Simulation summary

monoclinic hafnium oxide [P2$_{1}$/c, monoclinic], interstitial Cu next to Mg substituting for Hf, charge 0, spin 1/2, about C1 symmetry, nucleus: Hf with 7 O at 2.00 to 2.28 Å, 3.77 Å from the atom with the most spin by DFT-HSE06 (remark: hardly checked against measurements for such a metal; the isotropic part lacks core polarization) -> principal ¹⁷⁷Hf hyperfine value (smallest in size) 3.24 MHz, principal ¹⁷⁷Hf hyperfine value (middle in size) 3.30 MHz, principal ¹⁷⁷Hf hyperfine value (largest in size) 5.55 MHz
dissociative electron attachment to gas-phase WOCl$_{4}$(py) yielding WOCl$_{4}$⁻ and pyridine, py: pyridine by r²SCAN-D4//ωB97X-D3(BJ) (remark: not checked against measurements) -> thermochemical threshold energy at 0 K -2.38 eV
Hf(CH$_{3}$O)$_{4}$ + N$_{2}$H$_{4}$ → Hf(NH$_{2}$NH)(CH$_{3}$O)$_{3}$ + CH$_{3}$OH (gas-phase protonolysis) by transition-state theory with Eckart tunneling on PW6B95-D3(BJ)//ωB97X-D3(BJ) (remark: the same calculation in ωB97M-V missed its lab check on rates) -> log10 of the rate constant in cm³ molecule⁻¹ s⁻¹ (100 °C, high-pressure limit) -16.6, log10 of the rate constant in cm³ molecule⁻¹ s⁻¹ (200 °C, high-pressure limit) -16.1, log10 of the rate constant in cm³ molecule⁻¹ s⁻¹ (300 °C, high-pressure limit) -15.6, log10 of the rate constant in cm³ molecule⁻¹ s⁻¹ (400 °C, high-pressure limit) -15.3
gaseous SeCl(NMe2), name: chloro(dimethylamido)selenium by CCSD(T)//ωB97X-D3(BJ) (remark: not checked against measurements; the ion is at best metastable) -> adiabatic ionization energy 8.22 eV